Simulation summary

When the F_i defect in bixbyite In2O3 (net spin 2 μB at charge +1 and 1 μB at charge 0) is calculated with HISS (remark: the same atoms are lower as another defect; such values missed their lab check), the vertical transition energy for radiative electron capture, initial charge state +1 is 1.61 eV. When vanadium replacing Al in rhombohedral perovskite LaAlO3 (net spin 1 μB at charge +1 and 2 μB at charge 0) is calculated with DD-r2SCAN (remark: such values missed their lab check), the vertical transition energy for radiative electron capture, initial charge state +1 is 2.19 eV, the vertical electron photoionization energy of the defect in charge state 0 is 4.33 eV, the vertical emission energy for radiative hole capture at charge state 0 is 1.91 eV and the optical ionization energy (vertical) for hole detrapping from charge +1 is 4.05 eV. When the F_C–V_C pair in 4H-SiC (on the quasi-cubic site of C and the quasi-cubic site of C, net spin 0 μB at charge +1 and 1 μB at charge 0, in a metastable form at charge +1) is calculated with DFT (r2SCAN) (remark: such energies were too low in their lab check), the vertical transition energy for radiative electron capture, initial charge state +1 is 0.52 eV, the vertical electron photoionization energy of the defect in charge state 0 is 1.62 eV, the vertical emission energy for radiative hole capture at charge state 0 is 0.99 eV and the optical ionization energy (vertical) for hole detrapping from charge +1 is 2.09 eV. We ran HISS on the W_Hf–H_i pair in ordered Hf0.5Zr0.5O2 in No. 7 (net spin 1 μB at charge 0 and 2 μB at charge -1, in a metastable form at charge 0) (remark: such values missed their lab check) and found that its vertical transition energy for radiative electron capture, initial charge state 0 is 0.86 eV and its vertical electron photoionization energy of the defect in charge state -1 is 3.22 eV. We ran hybrid DFT (HSE06) on S on O's site next to interstitial H in monoclinic HfO2 in P21/c (on the O site with 3 Hf neighbours at a mean 2.08 Å, net spin 1 μB at charge 0 and 0 μB at charge -1) (remark: one charge is never the lowest (negative U); such energies were too low in their lab check) and found that its vertical transition energy for radiative electron capture, initial charge state 0 is 1.01 eV and its vertical electron photoionization energy of the defect in charge state -1 is 4.44 eV. When the N_O defect in rutile SnO2 (net spin 0 μB at charge +5 and 1 μB at charge +4) is calculated with HISS (remark: it has rearranged away from the named sites; the same atoms are lower as another defect; an unsure charge correction; such values missed their lab check), the vertical transition energy for radiative electron capture, initial charge state +5 is 1.49 eV and the optical ionization energy (vertical) for hole detrapping from charge +5 is 2.56 eV. When the V_Ge–O_i pair in zinc-blende Si0.5Ge0.5 (an ordered alloy, net spin 0 μB at charge 0 and 1 μB at charge -1, in a metastable form at charge -1) is calculated with HISS (remark: such values missed their lab check), the vertical transition energy for radiative electron capture, initial charge state 0 is 0.39 eV, the vertical electron photoionization energy of the defect in charge state -1 is 0.75 eV, the vertical emission energy for radiative hole capture at charge state -1 is 0.60 eV and the optical ionization energy (vertical) for hole detrapping from charge 0 is 0.96 eV. When the Ir_Si defect in diamond cubic Si in No. 227 (net spin 0 μB at charge +1 and 1 μB at charge 0) is calculated with hybrid DFT (HSE06) (remark: such energies were too low in their lab check), the vertical transition energy for radiative electron capture, initial charge state +1 is 0.39 eV, the vertical electron photoionization energy of the defect in charge state 0 is 0.69 eV, the vertical emission energy for radiative hole capture at charge state 0 is 0.45 eV and the optical ionization energy (vertical) for hole detrapping from charge +1 is 0.75 eV. When the Ir_Zr defect in monoclinic ZrO2 (net spin 3 μB at charge +2 and 2 μB at charge +1) is calculated with HISS (remark: the spin is unsure; the host also self-traps holes; such values missed their lab check), the vertical emission energy for radiative hole capture at charge state +1 is 0.44 eV and the optical ionization energy (vertical) for hole detrapping from charge +2 is 2.29 eV. We ran DD-r2SCAN on the Mg_Ga–V_Ga pair in beta-Ga2O3 (on the Ga site with 4 O neighbours at a mean 1.84 Å and the Ga site with 4 O neighbours at a mean 1.84 Å, net spin 2 μB at charge +2 and 1 μB at charge +1) (remark: the same atoms are lower as another defect; such values missed their lab check) and found that its vertical transition energy for radiative electron capture, initial charge state +2 is 2.65 eV and its vertical electron photoionization energy of the defect in charge state +1 is 5.54 eV. When the Hf_In–V_Ga pair in InGaZnO4 in No. 10 (with its cations ordered, on the In site with 6 O neighbours at a mean 2.19 Å, net spin 0 μB at charge +2 and 1 μB at charge +1, in a metastable form at charge +2 and +1) is calculated with HISS (remark: the same atoms are lower as another defect; the spin is unsure; may be a broken-symmetry spin state; an unsure charge correction; such values missed their lab check), the vertical transition energy for radiative electron capture, initial charge state +2 is 1.28 eV, the vertical electron photoionization energy of the defect in charge state +1 is 3.94 eV, the vertical emission energy for radiative hole capture at charge state +1 is 0.10 eV and the optical ionization energy (vertical) for hole detrapping from charge +2 is 2.77 eV. When the O_i defect in hexagonal La2O3 in No. 164 (net spin 0 μB at charge 0 and 1 μB at charge -1, in a metastable form at charge -1) is calculated with hybrid DFT (HSE06) (remark: one charge is never the lowest (negative U); the host also self-traps holes; such energies were too low in their lab check), the vertical emission energy for radiative hole capture at charge state -1 is 3.94 eV. We ran DD-r2SCAN on the Li_C defect in cubic diamond (C) (net spin 3 μB at charge 0 and 2 μB at charge -1) (remark: the spin is unsure; such values missed their lab check) and found that its vertical transition energy for radiative electron capture, initial charge state 0 is 2.81 eV, its vertical electron photoionization energy of the defect in charge state -1 is 3.25 eV, its vertical emission energy for radiative hole capture at charge state -1 is 2.33 eV and its optical ionization energy (vertical) for hole detrapping from charge 0 is 2.78 eV. When the W_i defect in α-Al2O3 (net spin 1 μB at charge -1 and 0 μB at charge -2) is calculated with DD-r2SCAN (remark: one charge is never the lowest (negative U); such values missed their lab check), the vertical transition energy for radiative electron capture, initial charge state -1 is 0.95 eV, the vertical electron photoionization energy of the defect in charge state -2 is 3.20 eV, the vertical emission energy for radiative hole capture at charge state -2 is 6.95 eV and the optical ionization energy (vertical) for hole detrapping from charge -1 is 9.20 eV. When the Si_Y defect in cubic Y2O3 in No. 206 (on the Y site with 6 O neighbours at a mean 2.28 Å, net spin 1 μB at charge 0 and 0 μB at charge -1, in a metastable form at charge 0) is calculated with DFT (r2SCAN) (remark: it has rearranged away from the named sites; one charge is never the lowest (negative U); the host also self-traps holes; such energies were too low in their lab check), the vertical emission energy for radiative hole capture at charge state -1 is 1.69 eV and the optical ionization energy (vertical) for hole detrapping from charge 0 is 4.44 eV. When the F_O defect in wurtzite BeO (net spin 1 μB at charge 0 and 0 μB at charge -1) is calculated with DD-r2SCAN (remark: one charge is never the lowest (negative U); such values missed their lab check), the vertical transition energy for radiative electron capture, initial charge state 0 is 0.62 eV, the vertical electron photoionization energy of the defect in charge state -1 is 5.54 eV, the vertical emission energy for radiative hole capture at charge state -1 is 6.18 eV and the optical ionization energy (vertical) for hole detrapping from charge 0 is 11.09 eV. When Fe on Ga's site next to a vacancy of Ga in wurtzite GaN in P63mc (net spin 5 μB at charge -1 and 6 μB at charge -2) is calculated with HISS (remark: may be a broken-symmetry spin state; the spin is unsure; such values missed their lab check), the vertical transition energy for radiative electron capture, initial charge state -1 is 1.30 eV, the vertical electron photoionization energy of the defect in charge state -2 is 2.44 eV, the vertical emission energy for radiative hole capture at charge state -2 is 1.62 eV and the optical ionization energy (vertical) for hole detrapping from charge -1 is 2.76 eV. We ran hybrid DFT (HSE06) on the P_Si defect in sinoite (Si2N2O) (net spin 1 μB at charge 0 and 0 μB at charge -1) (remark: one charge is never the lowest (negative U); it has rearranged away from the named sites; such energies were too low in their lab check) and found that its vertical transition energy for radiative electron capture, initial charge state 0 is 0.27 eV, its vertical electron photoionization energy of the defect in charge state -1 is 5.22 eV, its vertical emission energy for radiative hole capture at charge state -1 is 1.38 eV and its optical ionization energy (vertical) for hole detrapping from charge 0 is 6.33 eV. When Cu on Ti's site in rutile TiO2 in P42/mnm (net spin 2 μB at charge -1 and 1 μB at charge -2) is calculated with DD-r2SCAN (remark: depends on the cell's size; the host also self-traps holes; such values missed their lab check), the vertical emission energy for radiative hole capture at charge state -2 is 0.33 eV and the optical ionization energy (vertical) for hole detrapping from charge -1 is 1.95 eV. When Li on Al's site in wurtzite AlN in P63mc (net spin 2 μB at charge 0 and 1 μB at charge -1) is calculated with DD-r2SCAN (remark: such values missed their lab check), the vertical transition energy for radiative electron capture, initial charge state 0 is 4.13 eV, the vertical electron photoionization energy of the defect in charge state -1 is 5.84 eV, the vertical emission energy for radiative hole capture at charge state -1 is 0.81 eV and the optical ionization energy (vertical) for hole detrapping from charge 0 is 2.52 eV. We ran DD-r2SCAN on the B_Si–O_N pair in β-Si3N4 (on the N site with 3 Si neighbours at a mean 1.74 Å, net spin 1 μB at charge -1 and 0 μB at charge -2, in a metastable form at charge -1) (remark: one charge is never the lowest (negative U); the pair isn't bound at some charges; such values missed their lab check) and found that its vertical transition energy for radiative electron capture, initial charge state -1 is 0.37 eV, its vertical electron photoionization energy of the defect in charge state -2 is 3.98 eV, its vertical emission energy for radiative hole capture at charge state -2 is 2.97 eV and its optical ionization energy (vertical) for hole detrapping from charge -1 is 6.58 eV. When vanadium replacing Ga in 3C-GaP (net spin 2 μB at charge 0 and 3 μB at charge -1) is calculated with HISS (remark: such values missed their lab check), the vertical transition energy for radiative electron capture, initial charge state 0 is 0.70 eV, the vertical electron photoionization energy of the defect in charge state -1 is 1.12 eV, the vertical emission energy for radiative hole capture at charge state -1 is 1.42 eV and the optical ionization energy (vertical) for hole detrapping from charge 0 is 1.84 eV. When the Sc_Zn defect in zinc-blende ZnS in No. 216 (net spin 0 μB at charge +1 and 1 μB at charge 0) is calculated with DD-r2SCAN (remark: such values missed their lab check), the vertical transition energy for radiative electron capture, initial charge state +1 is 0.33 eV, the vertical electron photoionization energy of the defect in charge state 0 is 1.05 eV, the vertical emission energy for radiative hole capture at charge state 0 is 2.89 eV and the optical ionization energy (vertical) for hole detrapping from charge +1 is 3.61 eV. When the Pd_Mg defect in MgO in No. 225 (net spin 2 μB at charge 0 and 1 μB at charge -1) is calculated with DFT (r2SCAN) (remark: such energies were too low in their lab check), the vertical transition energy for radiative electron capture, initial charge state 0 is 0.70 eV, the vertical electron photoionization energy of the defect in charge state -1 is 3.29 eV, the vertical emission energy for radiative hole capture at charge state -1 is 2.40 eV and the optical ionization energy (vertical) for hole detrapping from charge 0 is 4.99 eV. When the C_O–P_Si pair in alpha-quartz SiO2 (net spin 0 μB at charge +3 and 1 μB at charge +2) is calculated with DD-r2SCAN (remark: one charge is never the lowest (negative U); the pair isn't bound at some charges; an unsure charge correction; such values missed their lab check), the vertical transition energy for radiative electron capture, initial charge state +3 is 4.67 eV, the vertical electron photoionization energy of the defect in charge state +2 is 9.75 eV, the vertical emission energy for radiative hole capture at charge state +2 is 0.83 eV and the optical ionization energy (vertical) for hole detrapping from charge +3 is 5.91 eV. When Fe on B's site in BN in F-43m (net spin 4 μB at charge +1 and 5 μB at charge 0, in a metastable form at charge +1) is calculated with DD-r2SCAN (remark: a lower electronic state was found; such values missed their lab check), the vertical transition energy for radiative electron capture, initial charge state +1 is 5.55 eV, the vertical electron photoionization energy of the defect in charge state 0 is 6.40 eV, the vertical emission energy for radiative hole capture at charge state 0 is 0.28 eV and the optical ionization energy (vertical) for hole detrapping from charge +1 is 1.13 eV. We ran DFT (r2SCAN) on vanadium (V, which isn't a vacancy) on Hf's site in HfSiO4 in I41/amd (net spin 2 μB at charge -1 and 3 μB at charge -2) (remark: such energies were too low in their lab check) and found that its vertical transition energy for radiative electron capture, initial charge state -1 is 0.34 eV, its vertical electron photoionization energy of the defect in charge state -2 is 2.65 eV, its vertical emission energy for radiative hole capture at charge state -2 is 3.34 eV and its optical ionization energy (vertical) for hole detrapping from charge -1 is 5.66 eV.